When Zr2As2S [P-3m1, #164] is calculated with WC, the theoretical direct band gap is 0.784 eV.

We ran DFT-PBEsol on GaBAs2 [P-4m2, #115] and found that its bulk modulus K is 97 GPa.